Calculated properties

Compound & System & Method & Remark & Quadrupole coupling C_Q of ⁷¹Ga [MHz] \\
\hline
amorphous InGaZnO$_4$ generated with a cooling rate of 270 K/ps & Ga atom (bonded to 4 O; 3.94 Å from the defect) at interstitial H (charge -1; as a hydroxyl; nearest metals In at 2.6 Å, In at 2.7 Å, Ga at 2.8 Å, In at 2.8 Å and In at 3.0 Å) & HSE06 on r2SCAN geometries & such values missed their lab check; a learned potential made the glass; metals trap two of the electrons, and in HSE06 such forms are almost never as stable as charge +1; includes a lasting rearrangement of the glass & 12.2 \\